First-principles data

Formula	Symmetry	Method	Result	experiment
Rb2Cd2Po2S	#12	r2SCAN+rVV10	E_f -0.9 eV atom⁻¹	-
La3Rh4Pb13	#223	r²SCAN	6s orbital population per Pb atom (occupied states) 1.6; centre of gravity of the occupied Pb 6s states with respect to the Fermi energy -8.69 eV; 6p orbital population per Pb atom (occupied states) 2.4; centre of gravity of the occupied Pb 6p states with respect to the Fermi energy -2.70 eV	-
WPt9Al2	#123	r²SCAN	second-order elastic constant C11 358 GPa; second-order elastic constant C12 207 GPa; second-order elastic constant C13 205 GPa; second-order elastic constant C33 349 GPa; second-order elastic constant C44 115 GPa; second-order elastic constant C66 128 GPa	-
K2La(NO3)5·2H2O	#43	r2SCAN shifted to the HSE06 gap	long-wavelength limit of the optical refractive index n∞ 1.59; ε_inf 2.52; refractive index at 589 nm 1.61; optical birefringence (λ → ∞) 0.085; refractive-index anisotropy at 589 nm 0.091; reciprocal dispersive power 42	refractive index 1.5456 (single crystal, at 546.1 nm, middle principal value)
Tl2Ag2NpS4	#12	HSE	calculated lowest direct bandgap 2.05 eV	-
LaYNiPd	Amm2	r²SCAN	La 5d projected DOS at the Fermi level (states/eV per La atom) 0.76; La 4f projected DOS at the Fermi level (states/eV per La atom) 0.083; Y 4d projected DOS at the Fermi level (states/eV per Y atom) 0.76; Ni 3d projected DOS at the Fermi level (states/eV per Ni atom) 0.31; Pd 4d projected DOS at the Fermi level (states/eV per Pd atom) 0.087	-
HfZrMn4	P63mc	r²SCAN	unsigned on-site spin magnetic moment (Hf, w/ SOC) 0.23 Bohr magnetons; unsigned on-site spin magnetic moment (Zr, w/ SOC) 0.30 Bohr magnetons	-
MnRuAl12	#38	r²SCAN	resistivity–mean free path product along the worst axis 50.9 ×10⁻¹⁶ Ω m²	-